amorphous HfO2 with 6.7 OH/nm², reaction O-H* + Y(MeCp)3 → O-Y(MeCp)2* + MeCpH (Y(MeCp)3 = tris(methylcyclopentadienyl)yttrium), 1.19 nm² supercell | r²SCAN+rVV10 (remark: this method missed its lab check on barriers; a lower path may exist; crowded by its periodic images; one patch of a glass that a learned potential made) | activation barrier from the adsorbed state 0.66 eV